crystal, symmetry, case, theory, result
ordered Sb₂Se₁.₅Te₁.₅, "C2/m, #12", "nanosheet, 1 layer thick", HSE06@PBE, ionisation energy 5.35 eV
Ta₂HfC₃, "C2/m, #12", "Zr_Ta center, substitution level 1/10", r²SCAN, mean density of states in a window of roughly ±0.4 eV centred on E_F 0.256 states/eV per atom
HfTiSi2, P21/m, -, PBEsol, a-axis length 5.100 Å; lattice parameter b 3.686 Å; lattice constant c 6.674 Å; density 7.480 g/cc; mean NN distance 2.516 Å; cell angle beta (conventional cell) 91.06 °
AlTa, "R-3m, #166", "(10-10) face, film thickness 6.8 Å", PBE, WF 4.16 eV